3C-SiC (space group F-43m), interstitial Ru by r²SCAN => minimum Ru–Si interatomic distance in charge state +2 2.15 Å, minimum Ru–Si interatomic distance in charge state +1 2.15 Å
bare monoclinic ZrO2(-111), C atom (bonded to 2 H, N and C; one of 3 alike) of intact adsorbed Hf(NEtMe)4, coverage 0.75 per nm² by PBEsol ΔSCF on r2SCAN+rVV10 geometries (remark: its lab check passed, but had no case like this) => E_B(C 1s) (adsorbate-free surface E_vac = 0, calibrated to one experimental line) 290.41 eV